DFT results

tetragonal tin zirconium oxide (SnZrO<sub>3</sub>) (#99) (-1% uniaxial strain along [110]) was studied in MACE-MPA-0+D3(BJ) (machine-learned potential), where its total energy per atom referenced to zero strain equals 0.567 meV atom⁻¹ and its uniaxial normal stress (compression negative) equals -1.214 GPa.
IrPtNi2Al4 (I4mm) (+1.5% uniaxial strain along [110]) was studied in MACE-MPA-0 (machine-learned potential), where its total energy per atom referenced to zero strain equals 0.506 meV atom⁻¹ and its uniaxial normal stress (compression negative) equals 0.738 GPa.
Within HSE, ZrNbFe2P2 (Pmn21) (+4.5% shear strain between [001] and [010]) is found to have a total energy per atom referenced to zero strain of 13.64 meV atom⁻¹ and a shear stress of 7.475 GPa.
monoclinic Ag<sub>5</sub>S<sub>4</sub>Sb (#12) (-2% uniaxial strain along [100]) was studied in GGA-PBEsol, where its total energy per atom referenced to zero strain equals 1.848 meV atom⁻¹ and its uniaxial normal stress (compression negative) equals -1.462 GPa.
tetragonal cadmium hafnium fluoride (CdHfF<sub>6</sub>) (#123) (-2.25% biaxial strain in the (001) plane) was studied in GGA-PBEsol, where its total energy per atom referenced to zero strain equals 16.46 meV atom⁻¹ and its avg. in-plane stress (+ = tension) equals -6.072 GPa.
Ag2HgSiSe3Te (Cm) (+1.5% biaxial strain in the (010) plane) was studied in PET-OMat-S (machine-learned potential), where its total energy per atom referenced to zero strain equals 2.701 meV atom⁻¹ and its avg. in-plane stress (+ = tension) equals 0.997 GPa.
wurtzite AlN (+2.25% shear strain between [11-20] and [1-100]) was studied in CHGNet 0.3.0 (machine-learned potential), where its total energy per atom referenced to zero strain equals 1.146 meV atom⁻¹ and its shear stress equals 1.574 GPa.
rhombohedral Cd<sub>3</sub>HgSe<sub>2</sub>Te<sub>2</sub> (#160) (-1% biaxial strain in the (10-10) plane) was studied in Stillinger-Weber (force field), where its total energy per atom referenced to zero strain equals 1.653 meV atom⁻¹ and its avg. in-plane stress (+ = tension) equals -0.867 GPa.
Rh (Fm-3m) (-2% biaxial strain in the (110) plane) was studied in SevenNet-0 (machine-learned potential), where its total energy per atom referenced to zero strain equals 11.98 meV atom⁻¹ and its avg. in-plane stress (+ = tension) equals -6.788 GPa.
BaCu2S2 (I4/mmm) (+0.75% uniaxial strain along [110]) was studied in r²SCAN, where its total energy per atom referenced to zero strain equals 0.194 meV atom⁻¹ and its uniaxial normal stress (compression negative) equals 0.458 GPa.
trigonal NiCuAl<sub>4</sub> intermetallic (#156) (-1% biaxial strain in the (10-10) plane) was studied in r²SCAN (remark: doubtful), where its total energy per atom referenced to zero strain equals 1.883 meV atom⁻¹.
In4Ga2AlAs7 (C2) (+1.6% biaxial strain in the (001) plane) was studied in r²SCAN, where its total energy per atom referenced to zero strain equals 4.586 meV atom⁻¹ and its avg. in-plane stress (+ = tension) equals 1.776 GPa.
ScZr2Au3Al3 (Amm2) (+2% biaxial strain in the (001) plane) was studied in MACE-MPA-0 (machine-learned potential), where its total energy per atom referenced to zero strain equals 7.590 meV atom⁻¹ and its avg. in-plane stress (+ = tension) equals 3.182 GPa.
Within GGA-PBEsol, tetragonal As<sub>2</sub>In<sub>7</sub>P<sub>5</sub> (#119) (+4.5% biaxial strain in the (100) plane) is found to have a total energy per atom referenced to zero strain of 38.20 meV atom⁻¹ and an avg. in-plane stress (+ = tension) of 4.943 GPa.
Within r²SCAN, AlGa4NP4 (R3m) (-3% biaxial strain in the (0001) plane) is found to have a total energy per atom referenced to zero strain of 24.05 meV atom⁻¹ and an avg. in-plane stress (+ = tension) of -7.377 GPa.
CsPbBr3 (Cmcm) (+1% uniaxial strain along [100]) was studied in r²SCAN, where its total energy per atom referenced to zero strain equals 0.228 meV atom⁻¹ and its uniaxial normal stress (compression negative) equals 0.204 GPa.